| formula | symmetry | functional | remark | mixing energy relative to NiH and CoH in the Fm3̄m structure [meV atom⁻¹] |
|---|---|---|---|---|
| NiCo₃H₄ | Pm3̄m | LDA (VWN) | doubtful: it includes the strain energy of another functional's geometry | 34.08 |